{"formula": "HCOOH precursor or reactant on an unpassivated cubic TaN (100) surface, distorted", "case": "coverage 0.65 per nm², intact", "xc": "rev-vdW-DF2", "remark": "the thin slab distorts; the surface is metastable, as it has a lower form; at best metastable, as a reacted form is lower in r2SCAN+rVV10", "closest bonding distance of adsorbate O to surface Ta [angstrom]": 2.10}